Computed values

Formula & Symmetry & System & Method & Result \\
\hline
PbHgSeTe & P2/m & - & r2SCAN & density of states within about 0.2 eV of the Fermi energy 0.227 states/eV per atom \\
Y2Co4In3 & P-3m1, no. 164 & - & PBEsol & density of states within about 0.2 eV of the Fermi energy 0.426 states/eV per atom; near-EF spin polarization 43.84 %; maximum site-projected spin moment 1.065 Bohr magnetons \\
KVHFBr2 & Pmmm, no. 47 & in the unit cell of KVHFCl2 & optB88-vdW & density of states within about 0.2 eV of the Fermi energy 0.479 states/eV per atom; near-EF spin polarization 100 %; maximum site-projected spin moment 1.847 Bohr magnetons \\
Ba3InO & Pm-3m, no. 221 & - & r2SCAN & density of states within about 0.2 eV of the Fermi energy 0.938 states/eV per atom \\